yttrium sodium sulfide YNaS2 in P2/m; r2SCAN; average distance between Na and its 5 nearest neighbours 2.924 angstrom
cesium sodium lithium fluoride Cs2Na3LiF6 in C2; r2SCAN; average distance between Na and its 5 nearest neighbours 2.238 angstrom; average distance between Li and its 5 nearest neighbours 2.069 angstrom